Computed values

When the gas-phase dissociative ionization e⁻ + AlCl(OiPr) → AlCl⁺ + OiPr + 2 e⁻ is calculated with r2SCAN-D4//ωB97X-D3(BJ) (remark: not checked against measurements), the thermodynamic threshold (T = 0 K) is 11.98 eV. When adsorbed C<sub>2</sub>H<sub>4</sub> on rutile TiO<sub>2</sub>(110) after fluorination to 5.2 terminal plus 5.2 bridging F per nm² (molecular adsorption, coverage 0.87 nm⁻²) is calculated with rev-vdW-DF2//r2SCAN+rVV10 (remark: not checked against measurements; depends on the slab's thickness; the surface is metastable, as it has a lower form), the binding energy to the surface (negative if bound) is -0.20 eV. When the reaction O-H* + HfCpCl3 → O-Hf(C5H5)Cl2* + HCl (HfCpCl3 = trichloro(cyclopentadienyl)hafnium) at a full inhibitor layer of (dimethylamino)trimethylsilane (bound by SiMe3(NMe2) + H* → SiC3H9* + C2H7N; 2.8 per nm²) on amorphous SiO<sub>2</sub> film surface with an areal OH density of 4.1/nm² (1.45 nm² surface unit cell) is calculated with r2SCAN+rVV10 (remark: one patch of a glass that a learned potential made; the slab has a lower form), the QTAIM charge of the reacting O atom at the transition state is -1.48 e, the QTAIM charge of the reacting H atom at the transition state is 0.51 e, the QTAIM charge of the reacting Hf atom at the transition state is 2.39 e and the QTAIM charge of the reacting Cl atom at the transition state is -0.58 e. We ran DFT (r2SCAN) on polar orthorhombic (Pca2_1) Hf<sub>0.5</sub>Zr<sub>0.5</sub>O<sub>2</sub>, Si on 6.25% of cation sites, uncompensated O vacancies on 3.12% of O sites (zero stress, one Hf<sub>15</sub>Zr<sub>15</sub>Si<sub>2</sub>O<sub>62</sub> special quasirandom structure (SQS)) (remark: not checked against measurements; the polar phase is strongly distorted; uncertain, as one strain is very soft) and found that its B<sub>VRH</sub> is 173 GPa and its shear modulus (Voigt–Reuss–Hill average) is 70 GPa. When a Ga atom (bonded to 4 O; 3.92 Å from the defect) at interstitial H (charge -1; as H on metal; nearest metals Zn at 1.8 Å, Ga at 1.8 Å, In at 2.1 Å, In at 2.7 Å and Zn at 3.1 Å) in amorphous InGaZnO4 is calculated with DFT (r2SCAN) (remark: not checked against measurements; a learned potential made the glass; usually not the lowest form at this charge; without the cell's charged background, about 0.2 eV higher per unit of positive charge; with the core hole its sign may differ), the initial-state Ga 1s core-level binding energy shift relative to the Ga average in the defect-free film is -0.39 eV and the ΔE<sub>B</sub>(Ga 1s, initial state) with respect to the same site in the defect-free cell is -0.12 eV. When the reaction Ru(s) + SiH4(g) → RuSi(s) + 2 H2(g) is calculated with r2SCAN+rVV10//rev-vdW-DF2 (remark: not checked against measurements), the ΔE<sub>elec</sub> of reaction is -1.50 eV, the Gibbs reaction energy at 200 °C, all gases at 1 bar each is -2.02 eV, the Gibbs reaction energy at 300 °C, all gases at 1 bar each is -2.12 eV and the Gibbs reaction energy at 400 °C, all gases at 1 bar each is -2.22 eV. When a near-interface Ga dangling bond with three N back-bonds at Si<sub>3</sub>N<sub>4</sub> on both polar faces of Al<sub>0.25</sub>Ga<sub>0.75</sub>N (depth 0.6 Å in Al<sub>0.25</sub>Ga<sub>0.75</sub>N from interface 1 between metal-polar (0001) Al<sub>0.25</sub>Ga<sub>0.75</sub>N and Si<sub>3</sub>N<sub>4</sub>) is calculated with hybrid DFT (HSE06) (remark: one site in one model; the defect moves or rebonds away from this site), the total spin magnetic moment (q = -1) is 0.00 Bohr magnetons, the d(Ga–N), shortest bond of the Ga atom, q = -1 is 1.991 Å and the IAO atomic charge of Ga for the defect in charge state -1 is 0.56 e. We ran rev-vdW-DF2//r2SCAN+rVV10 on SiH3(NMe2) adsorbed on bare Si(100), with buckled dimers (p(2×2)) (coverage 0.85 per nm², reacted: split into SiH3 (on Si) and C2H6N (on Si), 1 Si-N bond opened) (remark: the same calculation in r2SCAN+rVV10 missed its lab check; other products may be lower) and found that its adsorption energy of the reacted state relative to the gas-phase molecule (negative if exothermic) is -2.31 eV. We ran harmonic transition-state theory on r2SCAN+rVV10//rev-vdW-DF2 on the reaction MoH2Cp2* + H* → MoH2(Cp)* + CpH* on Mo/N-terminated β-Mo2N(001) (remark: the same calculation in rev-vdW-DF2 missed its lab check on barriers; the saddle is only one stage's, and another may be higher; DFT didn't follow the whole path) and found that its log10 of the forward rate constant in s⁻¹ at 200 °C, per site at unit coverages is -3.3, its log10 of the forward rate constant in s⁻¹ at 300 °C, per site at unit coverages is -0.4, its log10 of the forward rate constant in s⁻¹ at 400 °C, per site at unit coverages is 1.6 and its 300 °C reverse rate constant per site at unit coverages, log10(k/s⁻¹) is -3.6. We ran r2SCAN+rVV10 on a free-standing (211) slab of antipolar orthorhombic (Pbca) HfO<sub>2</sub> with 5 cation layers (4 adsorbed H<sub>2</sub>O per face per 89 Å² surface unit cell, indices based on a 10.0 × 5.2 × 5.0 Å unit cell) (remark: not checked against measurements; sensitive to the arrangement of H) and found that its size of the vacuum-level shift from one face to the other is 0.21 eV and its ionisation energy change ΔIE from the bare film (bulk band-edge reference, two-face average) is -0.94 eV. We ran DLPNO-CCSD(T)/CBS//B3LYP-D4 plus ωB97M-V/SMD solvation with no outer waters and a literature proton hydration energy on the acid dissociation C<sub>3</sub>H<sub>3</sub>O<sub>4</sub>⁻ ⇌ C<sub>3</sub>H<sub>2</sub>O<sub>4</sub>²⁻ + H⁺ in aqueous solution (ligand, in any protonation state: malonate) (remark: the same calculation in ωB97M-V/SMD missed its lab check; the method's mean absolute error on like measurements is 3.2 log units) and found that its pK_a at 25 °C is 13.3. We ran ωB97M-V/SMD//B3LYP-D4 on the transition state in the aqueous oxidation of the Ge-Si bond of GeH2(SiH3)-SiH3 (a cluster model of SiGe) by H2SO5 (3 further explicit waters, etchant at 1 mol/L, its parts already together, one-step oxidation; at this point: Ge-O forms, Si-O forms, Ge-Si breaks, O-O breaks and 2 H transfers) and found that its Wiberg bond order between the central Ge and the leaving Si is 0.77, its IAO-derived charge of the germanium center is 0.08 e, its charge of the departing Si atom in the intrinsic atomic orbital basis is 0.57 e and its Wiberg bond order (WBO) of the forming germanium–oxygen bond is 0.14. We ran hybrid DFT (HSE06) on substitutional copper (CuC) in cubic diamond (C) (charge +1, spin 1, about C3v symmetry, nucleus: Cu with 7 C at 1.79 to 2.48 Å, part of the defect and with the most spin) (remark: transition-metal guests' couplings missed their lab check; much of the isotropic part may be the PAW potential's error; the orbital term is left out, and may be large) and found that its copper-63 isotropic hyperfine parameter is -67.0 MHz. We ran B2GP-PLYP-D3(BJ)//ωB97X-D3(BJ) on the gas-phase dissociative ionization e⁻ + ZnEtPh → ZnPh⁺ + C2H5 + 2 e⁻ (remark: not checked against measurements) and found that its thermodynamic threshold (T = 0 K) is 9.87 eV. When the vacancy left by removing a top Ga atom (originally bonded to 5 F) and 3 F on five-coordinate site of GaF<sub>3</sub>(01-12) (surface unit cell of 2.01 nm²) is calculated with ωB97M-V//r2SCAN+rVV10 (remark: not checked against measurements), the change in energy once the other metal atoms can change sites is -0.34 eV. We ran TASK on r2SCAN geometries on SiGe (F-43m) with In on 1.56% of the Si sites (3.7×10²⁰ cm⁻³) (ordered alloy, periodic array of neutral dopants, at the undoped r2SCAN lattice, no spin-orbit coupling) (remark: not checked against measurements) and found that its p/N<sub>A</sub> is 1. We ran ωB97M-V/SMD//B3LYP-D4 on the aqueous SiF<sub>3</sub>-CH(SiH<sub>3</sub>)<sub>2</sub> + HF reaction (Si-C cleavage, SiC or SiCO cluster model) (explicit solvation by 3 further H2O, 1 mol dm⁻³ etchant, by an associative mechanism) (remark: this method missed its lab check) and found that its ΔE<sub>elec</sub> of the reactant complex vs. separated reactants is -24.0 kJ/mol, its E<sub>elec</sub> rel. to isolated reactants (TS1, Si-F formation/H transfer) is -19.7 kJ/mol, its electronic energy change on forming the intermediate adduct from the isolated reactants is -52.7 kJ/mol, its electronic energy of the second transition state relative to the separated reactants (Si-O forms, Si-C breaks and 2 H transfers) is 94.7 kJ/mol and its electronic energy of the product complex relative to the isolated reactants is -127.3 kJ/mol. We ran B3LYP-D4/C-PCM on the aqueous oxidation of the Si-Si bond of Si(SiH3)(OH)2-SiH3 (a cluster model of silicon) by H2O2 with F⁻ (microsolvated by 3 additional waters, 1 M etchant with its components preassociated, oxidation via a stepwise route) (remark: this method missed its lab check) and found that its Gibbs free energy at 25 °C of the upper point relative to the lower point (points taken from the ωB97M-V barrier) is 50.0 kJ/mol. When the gas-phase dissociative electron attachment e⁻ + TaCl4(NEtMe) → TaCl4 + NEtMe⁻ is calculated with r2SCAN-D4//ωB97X-D3(BJ) (remark: not checked against measurements), the thermodynamic threshold (T = 0 K) is 2.65 eV. When the reaction Ru(CO)3(tmm·H)* + H2 → RuH(CO)3(tmm·H)* + H* (with that H on an atom that held the fragment) on β-Si3N4(0001) with 6.0 OH and 6.0 NH per nm², carrying the product of O-H* + Ru(tmm)(CO)3 → O-Ru(CO)3(tmm·H)* (1.50 nm² surface unit cell) is calculated with HSE06-D3(BJ)//r2SCAN+rVV10 (remark: not checked against measurements; the slab has a lower form), the activation barrier relative to the adsorbed state is 0.82 eV, the apparent barrier (transition state vs. separated reactants) is 0.73 eV and the adsorbed-product state energy with respect to the isolated reactants is -0.04 eV. When the gas-phase abstraction Ir(MeCp)(chd) + OH → Ir(cyclo[C(CH2)CHCHCHCH])(chd) + H2O (chd: 1,3-cyclohexadiene) is calculated with ωB97M-V//ωB97X-D3(BJ), the κ<sub>Eck</sub> at 100 °C for the highest-lying TS is 1.1, the κ<sub>Eck</sub> at 200 °C for the highest-lying TS is 1, the κ<sub>Eck</sub> at 300 °C for the highest-lying TS is 1 and the κ<sub>Eck</sub> at 400 °C for the highest-lying TS is 1. When thermal-mode ALD Ru on Ru(0001) (precursor: Ru(Me-amd)2(CO)<sub>2</sub>, co-reactant: H<sub>2</sub>) (doses: 10 Pa for 2 s then 100 Pa for 10 s, with 5 s purges, Me-amd: N,N'-dimethylacetamidinate) is calculated with a mean-field microkinetic model on RPBE//rev-vdW-DF2 (worse than guessing on published processes) (remark: this model missed its lab check; the model has no sink for the precursor's carbon, so any that stays limits growth; no growth of Ru; that may be false, as this functional puts deposition too far uphill), the net GPC (Ru, 100 °C) is 0.00 atoms/nm², the net GPC (Ru, 200 °C) is 0.00 atoms/nm², the net GPC (Ru, 300 °C) is 0.00 atoms/nm² and the net GPC (Ru, 400 °C) is 0.00 atoms/nm². We ran DD-PBE0 + transition-state theory with r2SCAN prefactors on V_O in a-Ga-Zn-O (Ga:Zn = 1:1) (162-atom model no. 1) (remark: a learned potential made the glass; not checked against measurements) and found that its defect diffusivity at 100 °C in charge state +2, as log10(D in cm²/s) is -27.1, its defect diffusivity at 200 °C in charge state +2, as log10(D in cm²/s) is -21.8, its defect diffusivity at 300 °C in charge state +2, as log10(D in cm²/s) is -18.3 and its defect diffusivity at 400 °C in charge state +2, as log10(D in cm²/s) is -15.7. When the gas-phase dissociative ionization e⁻ + ZnH(hmds) → Zn(hmds) + H⁺ + 2 e⁻ (hmds: bis(trimethylsilyl)amido) is calculated with ωB97M-V//ωB97X-D3(BJ) (remark: not checked against measurements), the thermodynamic threshold (T = 0 K) is 16.97 eV. When MoSe<sub>2</sub> (4 ML, layer sequence AbA BcB AbA BcB) (site order bottom to top, uppercase = anion, symmetric double-gate doping, T<sub>el</sub> = 300 K, fixed ions) is calculated with rev-vdW-DF2 (remark: not checked against measurements), the fraction of carriers in layer 3 from the bottom at a hole density of 1×10¹³ cm⁻² is 0.35, the fraction of carriers in layer 4 from the bottom at a hole density of 1×10¹³ cm⁻² is 0.12, the fraction of carriers in layer 1 from the bottom at a hole density of 0.3×10¹³ cm⁻² is 0.11, the fraction of carriers in layer 2 from the bottom at a hole density of 0.3×10¹³ cm⁻² is 0.44, the fraction of carriers in layer 3 from the bottom at a hole density of 0.3×10¹³ cm⁻² is 0.35 and the fraction of carriers in layer 4 from the bottom at a hole density of 0.3×10¹³ cm⁻² is 0.10. We ran a collision-limit estimate on ωB97M-V//PBE0-D3(BJ) on the gas-phase reaction Rh(acac)(chd) → Rh(acac) + chd (acac: acetylacetonato, chd: 1,3-cyclohexadiene) (remark: not checked against measurements; unsure, as CCSD(T) disagrees; spin-contaminated; a ground state's spin is unsure) and found that its log10 of the upper limit to the high-pressure-limit rate constant (s⁻¹) at 200 °C is -11.7, its log10 of the upper limit to the high-pressure-limit rate constant (s⁻¹) at 300 °C is -6.1 and its log10 of the upper limit to the high-pressure-limit rate constant (s⁻¹) at 400 °C is -2.2. We ran ωB97M-V//ωB97X-D3(BJ) on the gas-phase dissociative ionization e⁻ + Ta(O)H(OiPr)2 → Ta(O)H(OiPr) + OiPr⁺ (rearranged) + 2 e⁻ (remark: not checked against measurements) and found that its thermodynamic threshold (T = 0 K) is 10.99 eV. When the gas-phase reaction MoO2HBr → MoO2 + HBr is calculated with transition-state theory on ωB97M(2)//PBE0-D3(BJ) (remark: not checked against measurements; the saddle lies below the separated products; the products need a change of spin), the common logarithm of the unimolecular rate coefficient in the high-pressure limit (s⁻¹), 200 °C is -18.2, the common logarithm of the unimolecular rate coefficient in the high-pressure limit (s⁻¹), 300 °C is -12.0 and the common logarithm of the unimolecular rate coefficient in the high-pressure limit (s⁻¹), 400 °C is -7.7. When the abstraction IrH(CO)<sub>4</sub>(g) + H(g) → Ir(CO)<sub>4</sub>(g) + H<sub>2</sub>(g) is calculated with ωB97M-V//ωB97X-D3(BJ) (remark: this method missed its lab check on activation energies; strong spin-orbit coupling is left out), the enthalpic barrier at 298 K from infinitely separated reactants along the doublet reaction path is 4.4 kJ/mol. We ran optB88-vdW//rev-vdW-DF2 on splitting of chemisorbed CH<sub>2</sub>CH into adsorbed C<sub>2</sub>H<sub>2</sub> and a hydrogen adatom on Si-terminated Mo<sub>5</sub>Si<sub>3</sub>(110) (remark: not checked against measurements) and found that its reaction energy with each species adsorbed separately is -0.34 eV. When the gas-phase dissociative ionization e⁻ + BCl(OiPr) → B(OiPr)⁺ + Cl + 2 e⁻ is calculated with CCSD(T)//ωB97X-D3(BJ) (remark: not checked against measurements), the thermodynamic threshold (T = 0 K) is 11.69 eV. We ran PBE0-D3(BJ)//ωB97X-D3(BJ) on gas-phase OH⁺ formation via e⁻ + Te(OH)<sub>2</sub> → Te(OH) + OH⁺ + 2e⁻ (remark: not checked against measurements) and found that its thermodynamic threshold (T = 0 K) is 15.73 eV.